Simulation summary

Within r²SCAN+rVV10, the Rb2TiCl4F2 (110) surface (space group C2/m, No. 12) is found to have an electron affinity χ at the slab's level of theory of 4.59 eV and an ionisation energy IE at the slab's level of DFT of 7.03 eV.